{"formula": "oxidation of SiH2F-SiH3 (a cluster analogue of silicon) at its Si-Si linkage by H2O2 plus HCl in aqueous media", "case": "+3 explicit H2O, [preassociated etchant] = 1 M, one-step oxidation", "xc": "r2SCAN-D4/SMD//B3LYP-D4", "remark": "this method missed its lab check", "Gibbs free energy of the reactant complex relative to the separated reactants at 25 °C [kJ mol⁻¹]": 23.0, "Gibbs energy of the transition state relative to the separated reactants (3 Si-O bonds form, Si-Si breaks, O-O breaks and 2 H transfers, 25 °C) [kJ mol⁻¹]": 55.8, "G_rel of the product complex (25 °C, reference: infinitely separated reactants) [kJ mol⁻¹]": -508.9}
{"formula": "the aqueous cleavage of the Si-N bond of Si(OH)3-N(CH3)SiH3 (a cluster model of SiCN) by H3PO4", "case": "3 further explicit waters, etchant at 1 mol/L, associative path", "xc": "ωB97M-V/SMD//B3LYP-D4", "remark": "this method missed its lab check; a structure keeps a stray imaginary mode", "ΔG of TS2 vs. separated reactants (Si–N cleavage, 25 °C) [kJ mol⁻¹]": 8.2}
{"formula": "polar Pca2₁ ZrO2 with cation-site fractions of 6.25% Al and 6.25% Ta", "case": "(001)-oriented film at 0% epitaxial strain, biaxial, one Zr28Al2Ta2O64 special quasirandom structure, uniform switching in which polar layers become spacers and vice versa", "xc": "r2SCAN+rVV10", "transition-state cell volume normalised by the number of cation sites [Å3]": 33.69, "calculated electronic band gap (at the transition state) [eV]": 4.17}
{"formula": "4H-SiC", "case": "Si-site vanadium next to C-site Cl, 4H phase, net charge +1, total spin 3/2, k sites of the carbon and silicon sublattices, approximate point group Cs", "xc": "HSE06", "summed spin population Σρ(C) [electrons]": 0.30, "summed spin population Σρ(Cl) [electrons]": 0.06, "summed spin population Σρ(Si) [electrons]": 0.82, "summed spin population Σρ(V) [electrons]": 1.82}